Calculated properties

formula & space group & case & method & remark & result \\
\hline
(10$\bar{1}$0)-oriented AlCo$_{2}$Pb$_{2}$ surface & P$\bar{3}$m1 & 6.9 Å thin film & DFT (LDA) & - & mean distance to the nearest neighbour 2.430 Å; distance between the film's outermost nuclei 5.665 Å; shortest distance between two atoms 2.288 Å \\
O$_{3}$SSn$_{4}$ & - & 2D slab & DFT-PBEsol & - & mean distance to the nearest neighbour 2.186 Å; height between the outermost atoms 2.745 Å; lattice constant a 6.840 Å; lattice constant b 9.066 Å; mean distance from O to its 3 nearest neighbours 2.144 Å; mean distance from S to its 3 nearest neighbours 2.557 Å \\
tantalum diselenide & P6$_{3}$/mmc & 2D slab, 5 ML & PBE+D3(BJ) & - & mean distance to the nearest neighbour 2.595 Å; height between the outermost atoms 28.79 Å; mean spacing of the layers 6.354 Å \\
(110)-oriented CoMnNiPd surface & Pmm2 & 8.5 Å thin film & DFT-PBEsol & - & mean distance to the nearest neighbour 2.440 Å; distance between the film's outermost nuclei 6.632 Å; shortest distance between two atoms 2.384 Å \\
Al2NP & P3m1 & (11-20) surface, 5.2 Å film & DFT (LDA) & - & mean distance to the nearest neighbour 1.954 Å; distance between the film's outermost nuclei 4.291 Å; shortest distance between two atoms 1.798 Å \\
CuGaSeTe & Cc & (010) surface, 4.2 Å film & DFT-PBE & - & mean distance to the nearest neighbour 2.425 Å; distance between the film's outermost nuclei 2.641 Å; shortest distance between two atoms 2.359 Å \\
(0001)-oriented D019 yttrium trialuminide surface & - & 6.8 Å thin film & DFT-PBEsol & - & mean distance to the nearest neighbour 2.818 Å; distance between the film's outermost nuclei 4.614 Å; shortest distance between two atoms 2.683 Å \\
(100)-oriented As$_{2}$Pd$_{2}$Sr surface & I4/mmm & 8.7 Å thin film & DFT-PBEsol & - & mean distance to the nearest neighbour 2.599 Å; distance between the film's outermost nuclei 6.977 Å; shortest distance between two atoms 2.453 Å \\
(110)-oriented C11b AlCr$_{2}$ surface & I4/mmm & 8.4 Å thin film & DFT-PBE & doubtful & mean distance to the nearest neighbour 2.356 Å; distance between the film's outermost nuclei 6.699 Å; shortest distance between two atoms 2.224 Å \\
Ni$_{2}$Pt & - & (001)-oriented slab, slab thickness ca. 12 Å, Miller indices {110} in the underlying cubic lattice, Cu substitution at the outermost Ni positions & DFT-PBEsol & - & mean distance to the nearest neighbour 2.532 Å; height between the outermost atoms 10.25 Å; distance from a replaced site to the nearest atom of the rest of the film 2.535 Å \\
Pb4TeSSe2 & I4/mmm & (100) surface, 6.2 Å film & DFT-PBEsol & - & mean distance to the nearest neighbour 2.799 Å; distance between the film's outermost nuclei 3.595 Å; shortest distance between two atoms 2.664 Å \\
Cu2PdSn & P21/m & (010) surface, 6.6 Å film & DFT-r2SCAN & - & mean distance to the nearest neighbour 2.630 Å; distance between the film's outermost nuclei 4.823 Å; shortest distance between two atoms 2.562 Å \\
ordered WS$_{0.5}$Se$_{1.5}$ & P2/m & 2D slab, 2 ML & PBE+D3(BJ) & - & mean distance to the nearest neighbour 2.472 Å; height between the outermost atoms 9.680 Å; mean spacing of the layers 6.299 Å \\
IrCoGeSi & P21 & (100) surface, 9.2 Å film & DFT-r2SCAN & - & mean distance to the nearest neighbour 2.306 Å; distance between the film's outermost nuclei 8.382 Å; shortest distance between two atoms 2.233 Å \\
(10$\bar{1}$1)-oriented AgAu surface & R$\bar{3}$m & 7.5 Å thin film & DFT-PBE & - & mean distance to the nearest neighbour 2.873 Å; distance between the film's outermost nuclei 6.523 Å; shortest distance between two atoms 2.835 Å \\
Al3P2As & P3m1 & (11-20) surface, 5.9 Å film & DFT-PBEsol & - & mean distance to the nearest neighbour 2.363 Å; distance between the film's outermost nuclei 4.518 Å; shortest distance between two atoms 2.325 Å \\
(100)-oriented ordered Ge$_{0.5}$Sn$_{0.5}$O$_{2}$ surface & Cmmm & 9.8 Å thin film & DFT-PBE & - & mean distance to the nearest neighbour 1.929 Å; distance between the film's outermost nuclei 9.257 Å; shortest distance between two atoms 1.824 Å \\
arsenic & Cmce & 2D slab, 1 ML & r2SCAN+D3(BJ) & - & mean distance to the nearest neighbour 2.466 Å; height between the outermost atoms 2.365 Å; lattice constant a 3.626 Å; lattice constant b 4.744 Å \\
(11$\bar{2}$0)-oriented ordered ZnSe$_{0.4}$Te$_{0.6}$ surface & R3m & 6.4 Å thin film & DFT-PBE & - & mean distance to the nearest neighbour 2.532 Å; distance between the film's outermost nuclei 4.790 Å; shortest distance between two atoms 2.417 Å \\
(010)-oriented yttrium sesquichloride surface & C2/m & 3.8 Å thin film & DFT-PBE & - & mean distance to the nearest neighbour 2.622 Å; distance between the film's outermost nuclei 3.995 Å; shortest distance between two atoms 2.592 Å \\
(100)-oriented FeNi$_{3}$ surface & Pmmn & 6.1 Å thin film & DFT-PBE & - & mean distance to the nearest neighbour 2.463 Å; distance between the film's outermost nuclei 4.065 Å; shortest distance between two atoms 2.457 Å \\
(111)-oriented L12 Ag$_{3}$Mg surface & Pm$\bar{3}$m & 7.2 Å thin film & DFT-PBE & - & mean distance to the nearest neighbour 2.935 Å; distance between the film's outermost nuclei 4.934 Å; shortest distance between two atoms 2.928 Å \\
(11$\bar{2}$0)-oriented LaY$_{2}$ surface & P$\bar{6}$m2 & 5.4 Å thin film & DFT-PBEsol & - & mean distance to the nearest neighbour 3.406 Å; distance between the film's outermost nuclei 3.696 Å; shortest distance between two atoms 3.380 Å \\
(010)-oriented cadmium antimonide surface & Pbca & 12.4 Å thin film & DFT-r2SCAN & - & mean distance to the nearest neighbour 2.807 Å; distance between the film's outermost nuclei 10.26 Å; shortest distance between two atoms 2.774 Å \\